Simulation summary

| Crystal | Space group | Case | Theory | Remark | Result |
|---|---|---|---|---|---|
| tetragonal Ni2NbSi2 | I4/mmm, tetragonal | substitutional copper impurity at the nickel site (Cu_Ni), 1 in 10 | DFT-PBEsol | - | electronic DOS in a window of about ±0.4 eV centered on the Fermi energy 0.502 states/eV per atom |
| monoclinic YLa2Mg | C2/m, monoclinic | neutral lanthanum vacancy (V_La) (13-fold site), 32-atom cell | DFT-PBEsol | - | electronic DOS in a window of about ±0.4 eV centered on the Fermi energy 1.250 states/eV per atom |
| trigonal IrPu2 | P31m, trigonal | substitutional copper impurity at the iridium site (Cu_Ir) (site 2 of 2), 1 in 9 | DFT-r2SCAN | - | electronic DOS in a window of about ±0.4 eV centered on the Fermi energy 1.960 states/eV per atom; spin polarization P close to the Fermi level 69.48 %; total spin moment m_s of the cell 101.8 Bohr magnetons; maximum local spin moment 5.453 Bohr magnetons |
| cubic Rh3V | Pm-3m, cubic | substitutional indium impurity at the vanadium site (In_V), 1 in 8 | vdW-DF-cx | - | electronic DOS in a window of about ±0.4 eV centered on the Fermi energy 0.782 states/eV per atom |
| monoclinic Ir2La5O12 | C2/m, monoclinic | neutral oxygen vacancy (V_O) (site 1 of 4), 38-atom cell | DFT-r2SCAN | doubtful: the average over energy may be far from the value at the Fermi level itself, and can even change the other way | electronic DOS in a window of about ±0.4 eV centered on the Fermi energy 0.394 states/eV per atom |
| tetragonal Sn3Pd4SrBa2 | P-4m2, tetragonal | neutral tin vacancy (V_Sn) (5-fold site), 30-atom cell | r2SCAN+D3(BJ)-ATM | - | electronic DOS in a window of about ±0.4 eV centered on the Fermi energy 0.560 states/eV per atom |
| rhombohedral perovskite CuLaO3 | - | substitutional cadmium impurity at the copper site (Cd_Cu), 25% Cd | MN15-L | - | electronic DOS in a window of about ±0.4 eV centered on the Fermi energy 0.244 states/eV per atom |
| monoclinic InCu3Au4 | C2/m, monoclinic | neutral copper-on-gold antisite defect (Cu_Au), 32-atom cell | DFT-r2SCAN | - | electronic DOS in a window of about ±0.4 eV centered on the Fermi energy 0.293 states/eV per atom |
| rhombohedral Ni3Mg2B | R-3m, rhombohedral | substitutional gold impurity at the nickel site (Au_Ni), 1 in 12 | DFT-r2SCAN | - | electronic DOS in a window of about ±0.4 eV centered on the Fermi energy 0.415 states/eV per atom |
| hexagonal InTi6Sb2 | P-62m, hexagonal | substitutional bismuth impurity at the antimony site (Bi_Sb), 25% Bi | DFT-HSE06 | - | electronic DOS in a window of about ±0.4 eV centered on the Fermi energy 0.428 states/eV per atom |
| Nb3Mo4 | R-3 | Ta substituting for Nb, 1 in 12 | DFT-r2SCAN | - | electronic DOS in a window of about ±0.4 eV centered on the Fermi energy 0.597 states/eV per atom |
| monoclinic V2WO5N | Cm, monoclinic | middle pair | DFT-PBEsol | - | electronic DOS in a window of about ±0.4 eV centered on the Fermi energy 0.471 states/eV per atom; spin polarization P close to the Fermi level 57.57 %; total spin moment m_s of the cell 5.89 Bohr magnetons; maximum local spin moment 1.141 Bohr magnetons |